First-principles data

1. wurtzite AlN (space group P63mc), Ca on Al's site next to Ca on Al's site, charge 0, spin 1, about C1 symmetry, nucleus: Ca with 4 N at 2.18 to 2.25 Å, part of the defect, 2.21 Å from the atom with the most spin: DD-PBE0 on HSE06 geometries (remark: the isotropic part lacks core polarization) ⁴³Ca Fermi contact coupling -8.36 MHz, anisotropic ⁴³Ca hyperfine constant b (A∥ = a + 2b) -4.07 MHz